Computed values

| compound | symmetry | system | theory | remark | result |
|---|---|---|---|---|---|
| amorphous In-Ga-Zn-O (In:Ga:Zn = 1:2:1) | - | In atom (bonded to 6 O at 2.04 to 2.41 Å), defect-free, melt-quenched sample 8 | HSE06 on r2SCAN geometries | such values missed their lab check, which had only other elements; a learned potential made the glass | quadrupole coupling C_Q of ¹¹⁵In -331 MHz |
| hydroxylated α-cristobalite SiO2(101) (single silanols, 4.9 OH/nm²) | - | band of the O-H stretch of OH bonded to Si (one mode per cell) at the reacting site before the step Ga-O-H* + HfCl4 → Ga-O-HfCl3* + HCl (earlier: GaMe3 binds at O-H and loses Me as CH4, then H2O replaces the grafted group's Me with OH, releasing CH4 (twice)), computational cell 1.6 nm² in area | rev-vdW-DF2 | - | mean length of the stretching bonds 0.974 Å |
| vanadium nitride VN | No. 187 | fluorine interstitial (F_{i}), energetically preferred site, F with 3 V and 6 N neighbors, referenced to F2 gas | RPBE on rescaled r2SCAN geometries | not checked against measurements | solution energy (without zero-point energy) 2.49 eV; solution energy (with zero-point energy from r2SCAN) 2.59 eV |
| surface step AlH3(N(CH3)3)* → AlH3* + N(CH3)3* on the Al/Ru-terminated RuAl(110) surface | - | - | harmonic transition-state theory on optB88-vdW//rev-vdW-DF2 | the same calculation in rev-vdW-DF2 missed its lab check on barriers; it probably has a faster way to split | log10 of the forward rate constant in s⁻¹ (200 °C) 6.9; log10 of the forward rate constant in s⁻¹ (300 °C) 8.2; log10 of the forward rate constant in s⁻¹ (400 °C) 9.0; log10 of the backward rate constant in s⁻¹ (300 °C, per site at unit coverages) 9.1; log10 of the reaction probability per collision from the gas (300 °C) 0.0 |
| dissociation of adsorbed Si2H6 into adsorbed SiH3SiH2 and H on F-precovered Ir(211) (12.8 F atoms per nm²) | - | slab area 1.09 × 10⁻¹⁴ cm² per cell | optB88-vdW//rev-vdW-DF2 | the same calculation in rev-vdW-DF2 missed its lab check on clean surfaces' barriers; the layer rearranges into a higher form than its reference, and a lower one may exist; the barrier may be too low, as DFT didn't follow the whole path; an earlier saddle may be higher | energy of the transition state relative to the gas-phase reactant -0.68 eV |
| monoclinic ZrO2 | P21/c | Ge on Zr's site next to Ta on Zr's site, charge 0, spin 1/2, about C1 symmetry, nucleus: Zr with 7 O at 2.05 to 2.28 Å, 3.65 Å from the atom with the most spin | r2SCAN on HSE06 geometries | not checked against measurements; this charge is never the stable one | quadrupole coupling eQVzz/h of ⁹¹Zr -20.2 MHz |
| periclase (MgO) | - | manganese atom occupying a magnesium lattice site (MnMg), charge +1, spin 2, about D4h symmetry, nucleus: Mn with 6 O at 1.98 to 2.17 Å, part of the defect and with the most spin | HSE06 hybrid DFT | transition-metal guests' couplings missed their lab check; the orbital term is left out, and may be large | isotropic ⁵⁵Mn hyperfine coupling a -127 MHz; axial ⁵⁵Mn hyperfine coupling b (A∥ = a + 2b) 31.7 MHz |
| (2×1) Si0.5Ge0.5(100) with one chlorine atom chemisorbed on each atom of the surface dimers | - | etch step (*GeCl)(*Si)2SiCl + Cl2(g) → (*Si)2SiCl2 + *GeCl2 (Cl2 breaking the Si-Ge dimer bond), initial coordination shell of Si: Cl at 2.05 Å, two Si at 2.34 and 2.36 Å, Ge at 2.47 Å, rupture of the 2.47 Å bond, supercell area 1.22 nm² | r2SCAN+rVV10 | a state is metallic, and so sensitive to the k-mesh; one random arrangement of the alloy | Si-Cl distance at the transition state (a bond that the reaction forms) 2.54 Å; Ge-Cl distance at the transition state (a bond that the reaction forms) 3.50 Å; Cl-Cl distance at the transition state (a bond that the reaction breaks) 2.36 Å; Si-Ge distance at the transition state (a bond that the reaction breaks) 2.57 Å; lower bound on the transition state's imaginary frequency 217 cm-1 |